First-principles data

* Hdmap adsorbed on Al/Cu-terminated θ-CuAl2(101), Hdmap: 1-dimethylamino-2-propanol: rev-vdW-DF2 (remark: this method missed its lab check on binding energies) G_ads (harmonic), 10 Pa, 200 °C 0.00 eV, G_ads (harmonic), 10 Pa, 300 °C 0.28 eV, G_ads (harmonic), 10 Pa, 400 °C 0.56 eV